Computed values

[HSE06 hybrid DFT] rhombohedral double perovskite Ba2BiSbO6: magnetization M = 0.00 μB/atom
[HSE06 hybrid DFT] trigonal ordered TiSe0.5S1.5 (P-3m1): computed direct band gap = 0.40 eV
[r2SCAN meta-GGA] tetragonal RbPd2Ge2 (I4/mmm): calculated density = 6.03 g/cm³, energy above the convex hull of competing phases = 62 meV/atom, E_coh per atom = 3.70 eV per atom, Fermi-level density of states = 0.43 per eV per atom
[r2SCAN meta-GGA] Mn2Sb2Te5 (P63/mmc): volume = 30.0 Å³/atom
[r2SCAN meta-GGA] triclinic Mn3O2(SO4)2 (P-1): calculated density = 3.62 g/cm³, E_coh per atom = 4.65 eV per atom
[r2SCAN meta-GGA] HfNiIr2 (Fm-3m): calculated density = 17.02 g/cm³, energy above the convex hull of competing phases = 272 meV/atom, E_coh per atom = 6.78 eV per atom, Fermi-level density of states = 0.59 per eV per atom
[r2SCAN+rVV10] AgAuI2 (P-42m): volume = 32.8 Å³/atom
[r2SCAN+rVV10] changchengite (BiIrS): bulk modulus B_0 = 144 GPa